Compound	Space group	Case	Method	Remark	Result
3C-SiC	F-43m	Be on Si's site, net spin 2 μB at charge 0 and 1 μB at charge -1	DD-r²SCAN	the spin is unsure	configuration-coordinate difference ΔQ between the q = 0 and q = -1 equilibrium geometries 1.05 amu^½ Å; maximum atomic displacement between charge states 0 and -1 0.23 Å
beta-Si3N4	P63/m	C on Si's site, net spin 0 μB at charge 0 and 1 μB at charge -1	DD-r²SCAN	one charge is never the lowest (negative U)	configuration-coordinate difference ΔQ between the q = 0 and q = -1 equilibrium geometries 3.29 amu^½ Å; maximum atomic displacement between charge states 0 and -1 0.48 Å
interstitial H near the interface of SiO2 on relaxed Si0.75Ge0.25(001)	-	depth of 5.8 Å in amorphous SiO$_{2}$ from interface 2, 1 O neighbor(s) in charge state +1, 1 Si neighbor(s) in charge state -1	HSE06	one site in one model; its depth differs with its charge; this method missed its lab check; includes rebonding	configuration-coordinate difference ΔQ between the +1 and -1 charge states 8.2 amu^½ Å
InGaZnO$_{4}$ (indium gallium zinc oxide)	P2/m, no. 10	N–Li defect pair (NO–LiZn), ordered cation arrangement, at the O site with 2 Ga and 2 Zn nearest neighbours, mean distance 1.99 Å, net magnetization 1 μB in charge state +3 and 2 μB in charge state +2, metastable structure in charge state +2	DD-r²SCAN	one charge is never the lowest (negative U)	configuration-coordinate difference ΔQ between the q = +3 and q = +2 equilibrium geometries 3.99 amu^½ Å; maximum atomic displacement between charge states +3 and +2 0.31 Å